CdHgMg2SSe3 (Cm) / HSE06 / energy of mixing ΔE_mix (reference states: Cd2Mg2SSe3 and Hg2Mg2SSe3, both in space group P3m1) 0.897 meV per atom